Calculated properties

amorphous SiO2 surface at a coverage of 4.1 Si-CH3 groups per nm², surface C atom (bonded to 3 H, and to C of the adsorbate; 1.2 Å below the adsorbate-free surface's top heavy atom) beside reacted tBuCOOH (turned into C6H13O2 (with CH3 from the slab, on Si)), adsorbed at an areal density of 0.69/nm² by r²SCAN+rVV10 (remark: one small patch, and a learned potential made the glass; other products may be lower) => d_C-H 1.09 Å, C–C_ads bond length 1.51 Å
non-crystalline In–Ga–Zn oxide with [In]:[Ga]:[Zn] = 1:1:2, Zn atom (bonded to 5 O at 2.00 to 2.25 Å), undefected host, quenched structure no. 4 by r²SCAN (remark: such values missed their lab check; a learned potential made the glass) => C_Q(⁶⁷Zn) -9.7 MHz, electric field gradient asymmetry parameter 0.74